With r2SCAN, we obtain for an excess fluorine atom in a-Ta75Si25 (single supercell, highest TS on the easiest percolation path, d(Ta) = 2.10, 2.11, 2.47 Å) (remark: a learned potential made the glass) a Bader atomic charge q(F) of -0.85 e, an estimated partial volume per F atom of 11.6 Å³ and a maximum host-atom displacement (Si atom) of 1.14 Å.
With r2SCAN on r2SCAN+rVV10 geometries, we obtain for an F atom (bonded to Si; one of 2 alike) of intact adsorbed SiF2 on Ru(0001) surface with a 1/4 ML p(2×2) oxygen adlayer in hcp hollow sites (coverage = 0.99/nm2) (remark: a bond of the surface opens) a F Bader charge (ground state) of -0.85 e, a final-state partial charge on F from Bader analysis, including the charge of the core hole of -0.06 e and a gain in QTAIM electron population of the adsorbate due to the core hole (exaggerates the charge transfer) of 0.59.
Calculations on a surface F atom (bonded to Al, and to Si of the adsorbate; 0.1 Å above the adsorbate-free surface's top heavy atom) beside reacted SiMe3Cl (split into C3H9Si (on F) and Cl (on Al)) on partially F-terminated AlN(0001) (three F to every four top Al atoms) (coverage = 1.00/nm2) with r2SCAN on r2SCAN+rVV10 geometries (remark: the slab has an unscreened polarization field; other products may be lower) yield a F Bader charge (ground state) of -0.91 e and a final-state partial charge on F from Bader analysis, including the charge of the core hole of -0.09 e.